DFT results

crystal; space group; case; functional; result
Ca₃Zn₂Ga; P4/mmm, no. 123; ε_biax = +1% in the (100) plane; GGA-PBEsol; "density of states within about 0.2 eV of the Fermi level 0.534 states/eV per atom; energy relative to the unstrained cell 0.898 meV/atom; mean in-plane stress, positive in tension 0.690 GPa"
Sr₂CuIn₃; Cm, no. 8; lattice fixed to that of Sr₂AuIn₃; DFT-LDA; density of states within about 0.2 eV of the Fermi level 0.558 states/eV per atom
InGa₂Se₂; R3m, no. 160; -; DFT-LDA; density of states within about 0.2 eV of the Fermi level 0.304 states/eV per atom
SrScIn; P4/nmm, no. 129; -; r2SCAN meta-GGA; density of states within about 0.2 eV of the Fermi level 0.337 states/eV per atom
AuCu₃Zn₄; P4/mmm, no. 123; +3% shear, axes [100] and [001]; r2SCAN meta-GGA; "density of states within about 0.2 eV of the Fermi level 0.242 states/eV per atom; energy relative to the unstrained cell 3.371 meV/atom; shear stress 2.599 GPa"
HfZrRu₂Sn₂; P4̄m2, no. 115; -; r2SCAN+SOC; density of states within about 0.2 eV of the Fermi level 1.461 states/eV per atom
Y₂PdAg; P4/mmm, no. 123; (110) in-plane biaxial strain of +2%, no out-of-plane cell relaxation; optPBE-vdW; "density of states within about 0.2 eV of the Fermi level 0.816 states/eV per atom; mean in-plane stress, positive in tension 3.050 GPa"
MnNiP₄; P2/m, no. 10; -; r2SCAN+rVV10; density of states within about 0.2 eV of the Fermi level 0.128 states/eV per atom